| Compound | Space group | System | Theory | Remark | Result | measured |
|---|---|---|---|---|---|---|
| orthorhombic ordered Sn0.5Si0.5O2 (010) | Cmmm, No. 65 | d_slab = 15.9 Å | GGA-PBE | - | electron affinity χ 5.33 eV | - |
| TiN (titanium(III) nitride) | - | (001) surface plane, d_slab = 16.8 Å | GGA-PBE | doubtful: it includes the strain energy of another functional's geometry | surface energy γ 1.19 J/m² | - |
| MoSiC2 | P3m1 | B substituting for Si (site 2 of 2), 1 in 8 | r²SCAN | - | N(E) within ~0.4 eV of E_F 0.397 states/eV per atom | - |
| orthorhombic GeSiTi (100) | Fdd2, No. 43 | d_slab = 3.7 Å | BLYP | - | electron work function 3.69 eV | - |
| monoclinic IrPtSi2 (010) | P21/m, No. 11 | d_slab = 8.9 Å | GGA-PBEsol | doubtful: it includes the strain energy of another functional's geometry | surface energy γ 2.14 J/m² | - |
| MgCuSb | I-4m2 | neutral Cu-on-Sb antisite, under -1.5% of biaxial strain in the (001) plane, 24-atom cell, from the pure elements | GGA-PBEsol | - | E_f 1.61 eV | - |
| inverse perovskite barium lithium fluoride | - | Mg_Li center, 1-in-8 replacement | revPBE | doubtful: it includes the strain energy of another functional's geometry | energy of substitution 2.31 eV | - |
| layered hexagonal AlN | P63/mmc | (10-10) surface, 14.3 Å film | HSE06@PBE | - | computed energy band gap 2.87 eV | AlN (phase not stated): band gap = 6.09 eV (10 K, strain-free) |
| HfO2 | Pbca | (001) surface, 5.0 Å film | GGA-PBEsol | - | mean NN distance 2.004 Å; distance between the top and bottom atomic planes of the slab 4.207 Å; minimum atomic pair distance r_min 1.945 Å | - |
| AlGa2As3 | P3m1 | (11-20) surface, 4.0 Å film | GGA-PBEsol | - | electron affinity χ 3.75 eV | - |
| 21R-carborundum | R3m, No. 160 | - | revPBE+D3(BJ) | - | computed maximum gap around the Fermi energy 2.123 eV; computed electronic gap between occupied and empty levels 2.123 eV | band gap = 2.86 eV (21R, 4.2 K, indirect, exciton gap (exciton binding energy not added)) |
| tetragonal MgO (magnesium monoxide) | P42/mnm, No. 136 | Ga_Mg center, 1-in-16 replacement | GGA-PBEsol | doubtful: it includes the strain energy of another functional's geometry | energy of substitution 2.44 eV | - |